First-principles data

[HSE06] CaPdPt2Si2 [#164]: calculated energy gap = 0.00 eV
[r2SCAN+rVV10] GaZr2Te4 [C2/m]: B0 = 29 GPa
[r2SCAN+rVV10] AgGe2SbTe4 [#42]: reflectance at 450 nm = 67 %, reflectance at 550 nm = 69 %, reflectance at 633 nm = 68 %, reflectance at 650 nm = 68 %
[r²SCAN] Zr6Bi2As [#189]: shear modulus = 48.1 GPa, E-modulus = 126 GPa, transverse contraction ratio = 0.31, ρ = 8.51 g/cm^3, K = 112 GPa, universal elastic anisotropy index = 0.24